First-principles data

At the DFT-HSE06 level, an As dopant on a S site (As(S)) (4-fold site) in CaBiS2Br in C2/m (site fraction 1/12) shows a calculated occupied-unoccupied gap of 1.382 eV, a net spin magnetisation per cell of 1 μ_B and a maximum local spin moment of 0.550 μ_B.